First-principles data

Formula & System & Functional & Result \\
\hline
the gas-phase abstraction Ru(cymene)(chd) + H → Ru(cyclo[C(CH(CH2)(CH3))CHCHC(CH3)CHCH])(chd) + H2 & chd: 1,3-cyclohexadiene, cymene: p-cymene & ωB97X-D3(BJ) & Hirshfeld charge on the Ru in the first product 0.32 e; H-H distance (new bond in the second product) 0.76 Å; H-H Mayer bond order (new bond in the second product) 1.00 \\
gas-phase abstraction Ru(C2H5)Cp(CO)2 + NH2 → Ru(CH3CH)Cp(CO)2 + NH3 & - & ωB97X-D3(BJ) & Hirshfeld charge on the Ru in the first product 0.33 e; N-H distance (new bond in the second product) 1.01 Å; N-H Mayer bond order (new bond in the second product) 1.00; Hirshfeld charge on the N in the second product -0.33 e \\
formation of RuCl3 and SiH3Cl from RuCl4 and SiH3 via gas-phase abstraction & - & ωB97X-D3(BJ) & Hirshfeld charge on the Ru in the first product 0.49 e; Si-Cl distance (new bond in the second product) 2.05 Å; Si-Cl Mayer bond order (new bond in the second product) 1.13; Hirshfeld charge on the Si in the second product 0.34 e \\
the gas-phase abstraction Ru(EtCp)(dmpd) + CH3 → Ru(CH3C(CH2)CHC(CH2)CH2)(EtCp) + CH4 & dmpd: 2,4-dimethylpentadienyl & ωB97X-D3(BJ) & Hirshfeld charge on the Ru in the first product 0.41 e; C-H distance (new bond in the second product) 1.10 Å; C-H Mayer bond order (new bond in the second product) 1.00; Hirshfeld charge on the C in the second product -0.17 e \\
formation of RuCl3 and SiCl4 from RuCl4 and SiCl3 via gas-phase abstraction & - & ωB97X-D3(BJ) & Hirshfeld charge on the Ru in the first product 0.49 e; Si-Cl distance (new bond in the second product) 2.02 Å; Si-Cl Mayer bond order (new bond in the second product) 1.25; Hirshfeld charge on the Si in the second product 0.34 e \\
gas-phase abstraction Ru(CH2CHCHCH2)(PhEt) + H → Ru(cyclo[C(CHCH3)CHCHCHCHCH])(CH2CHCHCH2) + H2 & PhEt: ethylbenzene & ωB97X-D3(BJ) & Hirshfeld charge on the Ru in the first product 0.33 e; H-H distance (new bond in the second product) 0.76 Å; H-H Mayer bond order (new bond in the second product) 1.00 \\
the gas-phase abstraction Ru(CH2CHCHCH2)(PhEt) + Cl → Ru(cyclo[C(CHCH3)CHCHCHCHCH])(CH2CHCHCH2) + HCl & PhEt: ethylbenzene & ωB97X-D3(BJ) & Hirshfeld charge on the Ru in the first product 0.33 e; Cl-H distance (new bond in the second product) 1.28 Å; Cl-H Mayer bond order (new bond in the second product) 0.99; Hirshfeld charge on the Cl in the second product -0.13 e \\